[HSE06+BSE] rhombohedral CaBi2ZrO6 (space group R3), at 8 GPa: median of the energy distribution of optical transitions = 6.258 eV
[GW (G0W0@r²SCAN)] K2TaNbO6 (space group Cm): calculated lowest direct bandgap = 3.775 eV
[PET-MAD-S 1.6 (machine-learned potential)] Sr2Zn3Cd5 (space group P-4m2): c44 = 22.02 GPa, Poisson's ratio (Voigt–Reuss–Hill average) = 0.331, longitudinal sound velocity vl (polycrystalline) = 3.268 km/s, transverse sound velocity vt of the polycrystalline aggregate = 1.642 km/s, Debye temperature from elastic constants = 189.9 K
[SevenNet-0 (machine-learned potential)] orthorhombic Mg2SiO4 (space group Cmc2_1): enthalpy of formation = -2.6 eV per atom [measured: Mg2SiO4 (forsterite, Pnma): formation enthalpy -2176.9 kJ/mol, or -3.2232 eV/atom (298 K)]